At the PBEsol level, AlBP2 [P-4m2, No. 115] shows an electron effective mass m* of 0.43 m₀.
According to PET-OMat-S (machine-learned potential), Bi2SrO6 [P-31m, No. 162] (with the lattice vectors of SrSb2O6) has a lowest Γ-point phonon frequency excluding acoustic modes (imaginary reported as negative) of 69.28 1/cm.
At the PBEsol level, Mo3Ti [Cmmm, No. 65] shows a ρ of 9.062 g/cm3, an average nearest-neighbor distance of 2.691 Å, a unit-cell parameter a of 3.131 Å, a unit-cell edge length b of 4.473 Å, a unit cell dimension c of 8.783 Å and an average nearest-neighbor distance at the 8-coordinate Ti site of 2.719 Å.
According to PBEsol, NbNi2Al [Fm-3m] has a mean atomic volume of 13.0 Å³ per atom.